{"compound": "ThCr2Si2-type NpFe2Ge2", "system": "(100) slab, 4.0 Å thick layer", "method": "DFT (PBEsol)", "remark": "doubtful", "E_surf [J/m2]": 1.16}
{"compound": "tetragonal Ti2WAl", "space_group": "P4/mmm", "system": "nickel atom occupying an aluminum lattice site, on 1 of 8 sublattice sites", "method": "MACE-MPA-0 (machine-learned potential)", "substitutional energy [eV]": 0.48}
{"compound": "monoclinic Cd7HgS7Se", "space_group": "Cm", "system": "neutral cadmium self-interstitial, 32-atom cell, μi = μi(pure element)", "method": "DFT (r2SCAN)", "formation enthalpy [eV]": 0.86}
{"compound": "orthorhombic Sr3Zn2Sn2", "space_group": "Immm", "system": "(010) slab, 12.0 Å thick layer", "method": "DFT (PBEsol)", "E_surf [J/m2]": 0.83}
{"compound": "Y3O", "space_group": "P6322", "system": "neutral Y vacancy, 24-atom cell, Y-rich", "method": "DFT-LDA", "remark": "doubtful: it includes the strain energy of another functional's geometry", "formation enthalpy [eV]": 2.32}
{"compound": "cubic Cs2TiF6", "space_group": "Fm-3m", "system": "(110) slab, 12.7 Å thick layer", "method": "hybrid DFT (HSE06)", "CBM depth below vacuum [eV]": 2.52}
{"compound": "orthorhombic Pd7CuP2", "space_group": "Fmmm", "system": "iron atom occupying a palladium lattice site (12-fold site), on 1 of 21 sublattice sites", "method": "DFT (PBEsol)", "remark": "doubtful: it relaxed to a cell whose proportions differ from the given one's by over 8%", "electronic density of states near the Fermi level (within about 0.4 eV) [states/eV per atom]": 0.541, "spin polarization around the Fermi energy [%]": -15.00, "total spin moment per cell [μB]": 3.227, "maximum site-projected spin moment [μB]": 3.100}
{"compound": "HfMoO5", "space_group": "C2/c", "method": "r2SCAN+D3(BJ)", "remark": "doubtful", "mh* (harmonic average over directions) [mₑ]": 0.634}